A C atom (bonded to H, O and 2 C) of intact adsorbed iPrOH on aminated monoclinic HfO2(001), with 3.8 bridging NH2 and 3.8 bridging OH per nm² (coverage 0.95 per nm²) was studied in r2SCAN ΔSCF on r2SCAN+rVV10 geometries (remark: its lab check passed, but had no case like this; the surface is metastable, as it has a lower form), where its C 1s binding energy (referenced to the vacuum level of the adsorbate-free surface, calibrated to one measured line) equals 291.75 eV.
Within optB88-vdW//rev-vdW-DF2, CH₃CH(CH₃)NH₂ adsorbed on CoSi₂(110) exposing both Co and Si atoms (remark: the same calculation in rev-vdW-DF2 missed its lab check on binding energies) is found to have a harmonic Gibbs free energy of adsorption at 10 Pa and 200 °C of -0.03 eV, a harmonic Gibbs free energy of adsorption at 10 Pa and 300 °C of 0.23 eV and a harmonic Gibbs free energy of adsorption at 10 Pa and 400 °C of 0.48 eV.
Within HSE06 ΔSCF on r2SCAN+rVV10 geometries, a surface O atom (bonded to Si, and to Sb of the adsorbate; 0.4 Å below the adsorbate-free surface's top heavy atom) beside the adsorbed product of the step O-Sb(NMe2)2* + H2O → O-Sb(NMe2)(OH)* + HNMe2 (earlier: Sb(NMe2)3 binds at O-H and loses NMe2 as HNMe2) on (101) surface of α-cristobalite SiO₂ with a single-silanol density of 4.9 nm⁻² (surface concentration Γ = 0.61 nm⁻²) (remark: its lab check passed, but had no case like this; the product may have lower forms; less sure, as electrons probably drifted into a level that the hole pulls down) is found to have an O 1s binding energy (referenced to the vacuum level of the adsorbate-free surface, calibrated to one measured line) of 537.18 eV and an O 1s relative binding energy (substrate line set to zero) of -0.78 eV.
Within HSE06-D3(BJ)//r2SCAN+rVV10, the reaction SnCl2(g) → SnCl2* (addition to dangling bonds; the Sn atom bridges the two sites) at the two atoms of one dimer (bare Ge and bare Ge) on otherwise Cl-covered Ge(001)-2×1 (2.56 nm² cell) (remark: not checked against measurements) is found to have a reaction energy with the separated reactants as the zero of energy, to the product of -1.06 eV.
Within HSE06 on r2SCAN geometries, an O atom (neighbours Ga at 2.01 Å (which has 5 O), Ga at 2.02 Å (6 O), In at 2.15 Å (6 O), Zn at 2.18 Å (4 O); 2.83 Å from the defect) at an O vacancy holding one H (charge 0; as H on metal; the missing O was bonded to 1 In, 1 Ga and 1 Zn; nearest metals Ga at 1.9 Å, Zn at 1.9 Å, In at 2.5 Å, Ga at 2.6 Å and In at 2.9 Å) in amorphous InGaZnO₄ (a-InGaZnO₄) (remark: not checked against measurements; a learned potential made the glass; it may ionize in a larger cell; this form is never the stable one in HSE06) is found to have an isotropic component of the ¹⁷O hyperfine tensor of -61.2 MHz, a ¹⁷O hyperfine coupling Axx (smallest-magnitude principal value) of -51.1 MHz, a ¹⁷O hyperfine coupling Ayy (intermediate-magnitude principal value) of -51.3 MHz and a largest-magnitude principal component of the oxygen-17 hyperfine interaction of -81.3 MHz.
Within rev-vdW-DF2, Al(CH₃)₃(a) → Al(CH₃)₂(a) + CH₃(a) on aluminum-precovered molybdenum (321) at 5.4 Al nm⁻² (slab area 1.11 × 10⁻¹⁴ cm² per cell) (remark: this method missed its lab check on clean surfaces' barriers; the barrier may be too low, as DFT didn't follow the whole path) is found to have an ETS − E(gas-phase reactant) of -1.60 eV.
aqueous-phase scission of the germanium–silicon bond in GeH₂(SiH₃)-SiH₃ (a molecular model for SiGe) by the HF₂⁻ ion (with 6 extra water molecules treated explicitly, 1 mol L⁻¹ etchant, direct pathway involving no adduct) was studied in LC-ωPBE-D3(BJ)/SMD//B3LYP-D4 (remark: this method missed its lab check; ωB97M-V's barriers for Ge and SiGe are far above those from measured etch rates), where its Δ‡G at 25 °C (greatest increase from the reactants or any preceding local minimum) equals 171.1 kJ mol⁻¹ and its log10 of the reaction rate per bond in 1/s from the Eyring equation at 25 °C with 1 M etchant equals -17.2.
Within DFT-HSE06, Zn on Ga's site next to a vacancy of As in zinc-blende GaAs (space group F-43m) (charge +1, spin 1/2, about Cs symmetry, nucleus: Ga with 4 As at 2.45 to 2.47 Å, 4.04 Å from the atom with the most spin) (remark: this charge is never the stable one) is found to have a Voronoi atomic spin population ρ of 0.018 electrons, a l = 0 projected spin population in the atom's PAW sphere of 0.004 electrons, an integrated p spin density inside the atomic PAW sphere of 0.009 electrons and an integrated d spin density inside the atomic PAW sphere of 0.002 electrons.
Within LAK on r2SCAN geometries, an H atom (neighbours Ga at 1.65 Å (which has 3 O), In at 1.89 Å (4 O); nearest O at 2.80 and 2.82 Å) at an O vacancy holding one H (charge +1; as H on metal; the missing O was bonded to 1 In and 2 Ga; nearest metals Ga at 1.6 Å, In at 2.2 Å, Ga at 2.8 Å, In at 3.4 Å and Ga at 3.6 Å) in amorphous In-Ga oxide (In:Ga = 1:1) (remark: such values missed their lab check, which had only other elements; a learned potential made the glass; includes a lasting rearrangement of the glass) is found to have a nuclear quadrupole coupling constant C_Q of ²H of 0.094 MHz and an asymmetry parameter of the nuclear quadrupole interaction of 0.10.
The Si–B complex (Si_B–B_N) in h-BN (at the measured lattice, charge 0, spin 1/2, about Cs symmetry, nucleus: B with 2 N at 1.45 to 1.46 Å and 1 B at 1.61 Å, 1.61 Å from the atom with the most spin, mean of 2 alike) was studied in DD-PBE0 on HSE06 geometries, where its isotropic hyperfine parameter a for ¹¹B equals -21.1 MHz, its dipolar hyperfine coupling T of ¹¹B (A∥ = a_iso + 2T) equals 3.42 MHz, its ¹¹B quadrupolar coupling constant CQ equals 4.29 MHz and its Voronoi atomic spin population ρ equals 0.058 electrons.
the intermediate in the aqueous cleavage of the Si-H bond of Si(SiH3)3-H (a cluster model of silicon) by OH⁻ (6 further explicit waters, etchant at 1 mol/L, associative path; at this point: adduct) was studied in B3LYP-D4/C-PCM, where its Si(central)–H(leaving) bond length equals 1.491 Å, its Si–O distance to the incoming group equals 1.771 Å and its angle between the newly formed bond and the leaving-group bond equals 98 °.
Within BEEF-vdW on rev-vdW-DF2 geometries, an ordered monolayer of the sulfonic acid C4H10O3S (R-SO3H → RSO3* + ½ H2, R = butyl) on bare Al(111) substrate (grafting density 3.63 molecules/nm², 1 per simulation cell) (remark: this kind of calculation missed its lab check; such changes were mostly too negative; a thicker slab binds a little more weakly) is found to have a Φ_coated − Φ_uncoated of -0.49 eV.